DD-r2SCANH with spin-orbit coupling predicts that AcBrCl2 in Cmcm has a bandgap difference (lowest direct − fundamental, DD-r2SCANH) of 0.26 eV. DD-r2SCANH with spin-orbit coupling predicts that Tl4SeCl2 in I-42d has a bandgap difference (lowest direct − fundamental, DD-r2SCANH) of 0.18 eV.